First-principles data

r2SCAN on HSE06 geometries predicts that a calcium substitutional on silicon in 4H-silicon carbide (4H polytype, charge +1, spin 3/2, on the quasi-cubic site of Si, about Cs symmetry, nucleus: C with 3 Si at 1.85 to 1.86 Å and 1 Ca at 2.25 Å, with the most spin, mean of 2 alike) (remark: a state with opposed spins is lower; the ground state is unsure) has a Voronoi spin population of the atom of 0.565 electrons.